Simulation summary

Within r²SCAN+rVV10 with PBEsol's Born charges and ε∞, perovskite PbTiO3 ((001) film at +3% biaxial strain, space group Pmc21, pseudocubic axes a ≤ b, single domain at 0 K and fixed strain) (remark: this method missed its lab check; functionals give different space groups; the cell is polar, so this may be a frozen ferroelectric's response) is found to have an avg. static dielectric constant κ of 103, a through-thickness static relative permittivity of 90.6, a zero-frequency relative permittivity along a of 109, a static permittivity εb of 109 and a static εr along c of 90.6.
Within r²SCAN+rVV10, a surface O atom (bonded to H and 2 Hf; donating an H bond to F; 0.1 Å above the adsorbate-free surface's top heavy atom) beside reacted HF (split into F (on Hf) and H (on O)) on bare monoclinic HfO2(-111) (coverage 0.76 per nm²) (remark: other products may be lower) is found to have a r(O-H) of 0.97 Å, an O-Hf bond length (min) of 2.14 Å, a maximum bond distance r_max(O–Hf) of 2.19 Å and a r(H···F) as hydrogen-bond donor of 1.98 Å.
Within r²SCAN+rVV10, the reaction Hf(NMe2)4 → Hf(NMe2)3* + NMe2* (Hf(NMe2)4 = tetrakis(dimethylamido)hafnium) at a full inhibitor layer of aniline (bound by aniline → C6H6N* + ½ H2; 2.0 per nm²) on clean cobalt (0001) surface (supercell area of 1.47 nm²) (remark: the inhibitors move aside, over an unknown barrier) is found to have a length of the reacting Hf–N bond in the transition-state structure of 2.44 Å and a length of the reacting N–Co bond in the transition-state structure of 2.60 Å.
A Cl interstitial defect (Cl_i) in tungstenite (tungsten disulphide) (#194) was studied in DD-RSH-CAM (remark: a lower state may be missing; this method missed its lab check), where its upper limit of the stable charge-state range equals 1 e and its lowest charge state that is stable equals -1 e.
TiO2:Hf (rutile, 1 Hf_Ti in 8 f.u.) (stress-free, space group C2/m, the ideal rutile cell's axes a ≤ b) was studied in PBEsol on r²SCAN+rVV10 geometries (remark: not checked against measurements), where its a-axis Born effective charge averaged over the Ti atoms equals 6.01 e, its average Z*bb(Ti) equals 6.01 e, its Born effective charge along c averaged over all Ti ions equals 7.38 e, its a-axis Born effective charge averaged over the Hf atoms equals 5.88 e, its average Z*bb(Hf) equals 5.88 e and its Born effective charge along c averaged over all Hf ions equals 7.05 e.
Within ωB97M-V//r²SCAN+rVV10, pinacolborane adsorbed on non-crystalline SiO2 with 4.1 surface OH groups per square nanometer (supercell area of 1.45 nm²) (remark: not checked against measurements; one patch of a glass that a learned potential made; the slab has a lower form) is found to have an E_ads of the molecule (negative = bound) of -1.03 eV.
an isolated pair of neutral Kr and Bi atoms (lowest electronic state found, head-on collision, by centre-of-mass energy) was studied in scalar-relativistic Hartree-Fock (remark: not checked against measurements; lacks spin-orbit coupling, which matters here), where its r_min(E = 1 eV) equals 2.951 Å, its r_min(E = 3 eV) equals 2.503 Å, its r_min(E = 10 eV) equals 1.976 Å, its r_min(E = 30 eV) equals 1.622 Å and its r_min(E = 100 eV) equals 1.270 Å.
The reaction Si-O + HBr → Si-Br + H-O of one molecule with one Si-O bond in non-crystalline Si2N2O (at one 1.63 Å bond picked for a low transition state and for a low product, with the attacked Si bonded to 3 O and 1 N, and the leaving O to 2 Si at an angle of 120° to the bond, at the transition state) was studied in r²SCAN+rVV10 (remark: a learned potential made the glass; the attacked bond doesn't fully break), where its Bader charge on the attacked Si atom equals 3.18 e, its Bader charge q(O) of the leaving atom equals -1.57 e, its Bader charge on the Br atom of the molecule equals -0.59 e and its Bader effective charge of the H atom that undergoes transfer equals 0.57 e.
Within r²SCAN+rVV10, a reconstruction of the fluorinated rutile TiO2 (110) facet with terminally bound and bridging F atoms, after HF adsorption (5.2 molecules nm⁻²) (cell area 1.15 nm²) (remark: a rebuilt layer, which a real surface needn't reach; from a provisional projection; sensitive to the slab's thickness) is found to have a mean ICOHP of the intact back bonds to F, O before the modification (lifted surface Ti bonded to 2 F of the added atoms) of -3.02 eV and a mean ICOHP of the intact back bonds to F, O after the modification (lifted surface Ti bonded to 2 F of the added atoms) of -3.56 eV.
Within scalar-relativistic Hartree-Fock, the Kr–W pair (neutral atoms, isolated) (lowest-energy electronic solution found, vs. two non-interacting atoms) (remark: not checked against measurements; lacks spin-orbit coupling, which matters here) is found to have an interatomic potential at 3 Å of 0.394 eV and an interatomic potential at 3.25 Å of 0.232 eV.
a single Cu adatom on Ta(110) with Pb in a quarter of its top layer was studied in transition-state theory on RPBE with r²SCAN+rVV10's prefactor (remark: not checked against measurements; the added element's arrangement is assumed), where its single-path hopping rate in the most favourable direction at 25 °C equals 0.15 s⁻¹, its single-path hopping rate in the most favourable direction at 100 °C equals 71 s⁻¹, its single-path hopping rate in the most favourable direction at 250 °C equals 77000 s⁻¹ and its single-path hopping rate in the most favourable direction at 400 °C equals 3.7e+06 s⁻¹.
Within harmonic transition-state theory on RPBE//rev-vdW-DF2, the surface reaction CH2NH_ads → CH2_ads + NH_ads over Ru(10-11) is found to have a log10 kf(200 °C) in s⁻¹ of 1.4, a log10 kf(300 °C) in s⁻¹ of 3.6, a log10 kf(400 °C) in s⁻¹ of 5.1, a log10 of the reverse rate constant in s⁻¹ at 300 °C, per site at unit coverages of -3.7 and a log10 of the reactive uptake coefficient per gas-surface collision at T = 300 °C of -1.6.
Cd2 Sr1 (#74) (relaxed using the r2SCAN functional, a the shortest axis and c the longest) was studied in r²SCAN + spin-orbit coupling + Boltzmann transport with a constant mean free path (remark: not checked against measurements), where its transverse orbital magnetoresistance Δρ/ρ at Bλ = 100 T nm (averaged over three axes) equals 3.0 %, its transverse orbital magnetoresistance Δρ/ρ at Bλ = 1000 T nm (averaged over three axes) equals 72 %, its three-axis-averaged longitudinal orbital magnetoresistance at Bλ = 100 T·nm equals 1.5 % and its three-axis-averaged longitudinal orbital magnetoresistance at Bλ = 1000 T·nm equals 25 %.
Within rev-vdW-DF2, Al in place of one Si atom 4.5 Å below the Mo/Si-terminated tetragonal MoSi2(110) surface (remark: this method missed its lab check on pure metals) is found to have a substitutional formation energy E_form (Al supplied by solid aluminum, Si removed to solid silicon) of 0.18 eV.
Within r²SCAN-D4//ωB97X-D3(BJ), the gas-phase reaction SiCl(CH3)3 + Si(OSiH3)3 → Si(CH3)3 + SiCl(OSiH3)3 (second reactant: a molecular model of an E′ centre, which is a threefold Si with an unpaired electron; surface modeled: silica) (remark: not checked against measurements) is found to have an enthalpy of the doublet transition state relative to the separated reactants at 298 K of 51.4 kJ/mol.
A Zn atom (bonded to 4 O; 3.22 Å from the defect) at interstitial H (charge -1; as a hydroxyl; nearest metals Ga at 2.3 Å, In at 2.5 Å, In at 2.7 Å, In at 2.9 Å and Zn at 3.2 Å) in non-crystalline In–Ga–Zn oxide with [In]:[Ga]:[Zn] = 2:2:1 was studied in HSE06 on r²SCAN geometries (remark: such values missed their lab check; a learned potential made the glass; metals trap two of the electrons, and in HSE06 such forms are almost never as stable as charge +1), where its ⁶⁷Zn quadrupolar coupling constant C_Q equals 25.7 MHz.